DFT results

r2SCAN gives Na₆OTe₂ in P3̄m1 a CBM effective mass of 0.24 m₀. rVV10 predicts that ZrTeHI in R3m has a CBM effective mass of 0.65 m₀.